Simulation summary

aqueous Al-N scission with OH⁻ as the etching species (AlCl2(H2O)-NH2 cluster for AlN), 3 extra explicit H2O, [etchant] = 1 M, hydrolysis pathway / r²SCAN-D4/SMD//B3LYP-D4 (remark: this method missed its lab check; the change with temperature is unreliable; the metal has fewer neighbors than in many solids, so may react far more easily than its film; the metal may hold too few waters; ωB97M-V's barriers on metals are below measured ones) / log10 of the reaction rate per bond in 1/s from the Eyring equation at 80 °C with 1 M etchant 8.4
aqueous reaction in which HF breaks the Sn-O bond of the Sn(CH3)2(OH)-OSn(OH)2CH3 cluster (a model for a tin-oxo metal oxide resist), 3 additional explicit H₂O, etchant at 1 mol L⁻¹, path starting with binding of the new group at the metal center / LC-ωPBE-D3(BJ)/SMD//B3LYP-D4 (remark: this method missed its lab check; the change with temperature is unreliable; the metal has fewer neighbors than in many solids, so may react far more easily than its film; the metal may hold too few waters; ωB97M-V's barriers on metals are below measured ones; forms with a further bridge, which can be much lower, were left out) / log10 of the reaction rate per bond in 1/s from the Eyring equation at 80 °C with 1 M etchant 8.9
oxidation by aqueous peracetic acid (PAA) of the Ge–Ge bond in germanium modeled as a GeH(GeH3)2–GeH3 cluster, +3 explicit H2O, 1 M etchant, 1-step oxidation / LC-ωPBE-D3(BJ)/SMD//B3LYP-D4 (remark: this method missed its lab check; B3LYP-D4 and ωB97M-V disagree, so the saddle may be misplaced; ωB97M-V's barriers for Ge and SiGe are far above those from measured etch rates) / log10 of the reaction rate per bond in 1/s from the Eyring equation at 25 °C with 1 M etchant -17.6
hydrolysis of the Si–Ge bond in the SiGe cluster model Si(OH)2F-GeH3 by H2O in aqueous solution, associative reaction in pure water with 3 more waters included explicitly / ωB97M-V/C-PCM//B3LYP-D4 (remark: this method missed its lab check; the change with temperature is unreliable; ωB97M-V's barriers for Ge and SiGe are far above those from measured etch rates) / per-bond log10 TST rate (rate in s⁻¹) in water alone at T = 80 °C -0.2 / per-bond log10 TST rate (rate in s⁻¹) in water alone at T = 160 °C 0.6
Si-O bond scission in Si(CH3)2(OH)-OSi(OH)3 (low-k SiCOH cluster model) by aqueous OH⁻ in the presence of N(CH3)4⁺, 1 M pre-complexed etchant, +3 explicit H2O, associative route / PBE0-D3(BJ)/SMD//B3LYP-D4 (remark: this method missed its lab check; the change with temperature is unreliable) / decadic logarithm of the Eyring–Polanyi rate per bond in s⁻¹ at 80 °C with the pre-formed etchant complex at 1 mol dm⁻³ -1.0
Ge–Ge oxidation by H2O2(aq) in the GeH2(GeH3)-GeH3 cluster model of Ge, +2 explicit H2O, 1 M etchant, 1-step oxidation / ωB97M-V/C-PCM//B3LYP-D4 (remark: this method missed its lab check; the change with temperature is unreliable; ωB97M-V's barriers for Ge and SiGe are far above those from measured etch rates) / log10 of the reaction rate per bond in 1/s from the Eyring equation at 80 °C with 1 M etchant -13.9
the aqueous cleavage of the In-O bond of InCl2(H2O)-OIn(OH)2(H2O) (a cluster model of In2O3) by F⁻, 3 further explicit waters, etchant at 1 mol/L, a path on which the metal first binds the new group / PBE0-D3(BJ)/SMD//B3LYP-D4 (remark: this method missed its lab check; the change with temperature is unreliable; the metal has fewer neighbors than in many solids, so may react far more easily than its film; the metal may hold too few waters; ωB97M-V's barriers on metals are below measured ones; forms with a further bridge, which can be much lower, were left out) / log10 of the reaction rate per bond in 1/s from the Eyring equation at 80 °C with 1 M etchant 7.4
wet chemical oxidation of the Ga-Sb bond in GaSb (cluster model GaCl2(H2O)-SbH2) by aqueous Br2, stepwise oxidation mechanism, 3 additional explicit waters, etchant concentration 1 mol/L / LC-ωPBE-D3(BJ)/SMD//B3LYP-D4 (remark: this method missed its lab check; the change with temperature is unreliable; a deeper minimum may come first, from which it would be higher; rough, as its top isn't a saddle; the metal has fewer neighbors than in many solids, so may react far more easily than its film; the metal may hold too few waters; ωB97M-V's barriers on metals are below measured ones) / log10 of the reaction rate per bond in 1/s from the Eyring equation at 80 °C with 1 M etchant 10.4
aqueous cleavage of the Ge-Ge bond of Ge(OH)3-GeH3 (a cluster model of germanium) by HF with H3O⁺, 1 M pre-complexed etchant, +3 explicit H2O, associative route / r²SCAN-D4/SMD//B3LYP-D4 (remark: this method missed its lab check; the change with temperature is unreliable; ωB97M-V's barriers for Ge and SiGe are far above those from measured etch rates) / decadic logarithm of the Eyring–Polanyi rate per bond in s⁻¹ at 80 °C with the pre-formed etchant complex at 1 mol dm⁻³ -14.1
aqueous Si-O scission with OH⁻ as the etching species (Si(OSiH3)F2-OSiH3 cluster for SiO2), associative attack at 1 molar etchant, with 4 more water molecules included explicitly / r²SCAN-D4/SMD//B3LYP-D4 (remark: this method missed its lab check; the change with temperature is unreliable) / log10 of the reaction rate per bond in 1/s from the Eyring equation at 80 °C with 1 M etchant 4.3
the aqueous cleavage of the Si-O bond of Si(OH)3-OSi(OSiH3)3 (a cluster model of SiO2) by OH⁻, 3 further explicit waters, etchant at 1 mol/L, associative path / PBE0-D3(BJ)/SMD//B3LYP-D4 (remark: this method missed its lab check; the change with temperature is unreliable) / log10 of the reaction rate per bond in 1/s from the Eyring equation at 80 °C with 1 M etchant 3.8
attack of HF(aq) that breaks the Si–N bond of Si(NH2)3-NH2 (a cluster representing silicon nitride), no added explicit waters, c(etchant) = 1 mol dm⁻³, via an associative pathway / DLPNO-CCSD(T)/CBS//B3LYP-D4 plus ωB97M-V/SMD solvation (remark: this method missed its lab check; the change with temperature is unreliable; ωB97M-V's Si-N barriers are far below those from measured etch rates) / log10 of the reaction rate per bond in 1/s from the Eyring equation at 80 °C with 1 M etchant 7.6
the aqueous oxidation of the Ge-H bond of GeH2(SiH3)-H (a cluster model of SiGe) by H2O2 with HF, 3 further explicit waters, etchant at 1 mol/L, its parts already together, one-step oxidation / ωB97M-V/C-PCM//B3LYP-D4 (remark: this method missed its lab check; the change with temperature is unreliable; B3LYP-D4 and ωB97M-V disagree, so the saddle may be misplaced; probably too high, as this functional overestimates saddles with a long O-O bond; ωB97M-V's barriers for Ge and SiGe are far above those from measured etch rates) / decadic logarithm of the Eyring–Polanyi rate per bond in s⁻¹ at 80 °C with the pre-formed etchant complex at 1 mol dm⁻³ -12.3
the aqueous cleavage of the Si-O bond of Si(NH2)(OH)2-OSiH3 (a cluster model of silicon oxynitride) by H2PO4⁻, 3 further explicit waters, etchant at 1 mol/L, associative path / ωB97M-V/C-PCM//B3LYP-D4 (remark: this method missed its lab check; the change with temperature is unreliable; probably overstates the barrier, as another protonated group would leave first) / log10 of the reaction rate per bond in 1/s from the Eyring equation at 80 °C with 1 M etchant 1.2 / log10 of the reaction rate per bond in 1/s from the Eyring equation at 160 °C with 1 M etchant 3.3
the aqueous cleavage of the Si-O bond of Si(OH)3-OSi(OH)3 (a cluster model of SiO2) by H3PO4, 2 further explicit waters, etchant at 1 mol/L, associative path / r²SCAN-D4/SMD//B3LYP-D4 (remark: this method missed its lab check; the change with temperature is unreliable) / log10 of the reaction rate per bond in 1/s from the Eyring equation at 80 °C with 1 M etchant 1.1 / log10 of the reaction rate per bond in 1/s from the Eyring equation at 160 °C with 1 M etchant 1.4
the aqueous cleavage of the Si-C bond of Si(OH)2F-CH3 (a cluster model of a low-k organosilicate) by F⁻ with NH4⁺, 3 further explicit waters, etchant at 1 mol/L, its parts already together, associative path / ωB97M-V/C-PCM//B3LYP-D4 (remark: this method missed its lab check; the change with temperature is unreliable) / decadic logarithm of the Eyring–Polanyi rate per bond in s⁻¹ at 80 °C with the pre-formed etchant complex at 1 mol dm⁻³ -13.2
aqueous-phase Si–N bond cleavage by H2O in the silicon nitride model cluster SiF3-N(SiH3)2, no added explicit waters, c(etchant) = 1 mol dm⁻³, via an associative pathway / ωB97M-V/C-PCM//B3LYP-D4 (remark: this method missed its lab check; the change with temperature is unreliable; ωB97M-V's Si-N barriers are far below those from measured etch rates) / per-bond log10 TST rate (rate in s⁻¹) in water alone at T = 80 °C -5.0 / per-bond log10 TST rate (rate in s⁻¹) in water alone at T = 160 °C -2.6
aqueous In-P scission with OH⁻ as the etching species (In(OH)2(H2O)-PH2 cluster for InP), 4 extra explicit H2O, [etchant] = 1 M, hydrolysis pathway / ωB97M-V/C-PCM//B3LYP-D4 (remark: this method missed its lab check; the change with temperature is unreliable; the metal has fewer neighbors than in many solids, so may react far more easily than its film; the metal may hold too few waters; ωB97M-V's barriers on metals are below measured ones) / log10 of the reaction rate per bond in 1/s from the Eyring equation at 80 °C with 1 M etchant -2.3
H3PO4-assisted Si(NH2)(OH)2-NH2 + H2O reaction (aqueous Si–N cleavage, silicon nitride cluster model), associative attack at 1 molar etchant, with 3 more water molecules included explicitly / ωB97M-V/C-PCM//B3LYP-D4 (remark: this method missed its lab check; the change with temperature is unreliable; ωB97M-V's Si-N barriers are far below those from measured etch rates) / log10 of the reaction rate per bond in 1/s from the Eyring equation at 160 °C with 1 M etchant 9.2
aqueous cleavage of the Si-O bond of Si(OH)2-O in the ring Si(OH)2O(SiH2O) (a cluster model of strained SiO2) by F⁻ with NH4⁺, 1 M pre-complexed etchant, +3 explicit H2O, associative route / LC-ωPBE-D3(BJ)/SMD//B3LYP-D4 (remark: this method missed its lab check; the change with temperature is unreliable) / decadic logarithm of the Eyring–Polanyi rate per bond in s⁻¹ at 80 °C with the pre-formed etchant complex at 1 mol dm⁻³ 7.6
MoO2(OH)-NHMoO2OH + H3PO4 reaction in water (Mo–N cleavage, cluster model of an oxidized Mo nitride surface), 3 additional explicit H₂O, etchant at 1 mol L⁻¹, path starting with binding of the new group at the metal center / ωB97M-V/C-PCM//B3LYP-D4 (remark: this method missed its lab check; the change with temperature is unreliable; rough, as its top isn't a saddle; the metal has fewer neighbors than in many solids, so may react far more easily than its film; the metal may hold too few waters; ωB97M-V's barriers on metals are below measured ones; forms with a further bridge, which can be much lower, were left out) / log10 of the reaction rate per bond in 1/s from the Eyring equation at 80 °C with 1 M etchant 8.0 / log10 of the reaction rate per bond in 1/s from the Eyring equation at 160 °C with 1 M etchant 9.2
cleavage of the Ge–O bond by HF in water for the Ge(OH)3-OGe(OH)3 cluster model of GeO2, +1 explicit H2O, [etchant] = 1 M, associative route / LC-ωPBE-D3(BJ)/SMD//B3LYP-D4 (remark: this method missed its lab check; the change with temperature is unreliable) / log10 of the reaction rate per bond in 1/s from the Eyring equation at 80 °C with 1 M etchant 5.4
Si-N cleavage by aqueous HO2⁻ (O-O bond preserved) in a Si(CH3)2(NH2)-NHSiH3 cluster representing SiCN, associative attack at 1 molar etchant, with 3 more water molecules included explicitly / ωB97M-V/C-PCM//B3LYP-D4 (remark: this method missed its lab check; the change with temperature is unreliable; ωB97M-V's Si-N barriers are far below those from measured etch rates) / log10 of the reaction rate per bond in 1/s from the Eyring equation at 80 °C with 1 M etchant -1.6
the aqueous cleavage of the Ga-O bond of GaCl2(H2O)-OGa(OH)2(H2O) (a cluster model of Ga2O3) by HCl, 3 further explicit waters, etchant at 1 mol/L, its parts already together, a path on which the metal first binds the new group / LC-ωPBE-D3(BJ)/SMD//B3LYP-D4 (remark: this method missed its lab check; the change with temperature is unreliable; the metal has fewer neighbors than in many solids, so may react far more easily than its film; the metal may hold too few waters; ωB97M-V's barriers on metals are below measured ones; forms with a further bridge, which can be much lower, were left out) / decadic logarithm of the Eyring–Polanyi rate per bond in s⁻¹ at 80 °C with the pre-formed etchant complex at 1 mol dm⁻³ 6.9